Calculated properties

* La3Y [P63/mmc], (0001) surface, 6.0 Å film: optB86b-vdW N(E) within ~0.2 eV of E_F 1.856 states/eV per atom
* PtCu3 [P2/m]: rev-vdW-DF2 N(E) within ~0.2 eV of E_F 0.343 states/eV per atom
* CdO [F-43m], (110) surface, 10.7 Å film: r²SCAN+D3(BJ) electron affinity χ 5.28 eV
* Sc5Al2N7 [C2/m], neutral Al-on-Sc antisite (site 3 of 3), 42-atom cell: DFT-PBEsol average displacement of first-nearest-neighbor atoms away from the defect site -0.075 Å, greatest distance moved by any host atom 0.108 Å